We ran N12 on a V$_{Ir}^{×}$ center in IrNiSe$_{4}$ (space group No. 12) (cell size N$_{atoms}$ = 36) and found that its near-Fermi-level density of states (DOS, window half-width ≈ 0.4 eV) is 0.498 states/eV per atom.